compound  case  theory  remark  nuclear quadrupole coupling constant C_Q of ⁶⁷Zn [MHz]
amorphous InGaZnO4  Zn atom (bonded to 4 O; 3.77 Å from the defect) at an O vacancy holding one H (charge -1; as H on metal; the missing O was bonded to 3 In; nearest metals In at 1.9 Å, In at 2.0 Å, In at 2.2 Å, Zn at 3.0 Å and In at 3.1 Å)  HSE06 on r2SCAN geometries  such values missed their lab check; a learned potential made the glass; it may ionize in a larger cell; metals trap two of the electrons, and in HSE06 such forms are almost never as stable as charge +1; the sign means little, as η is near 1  -17.2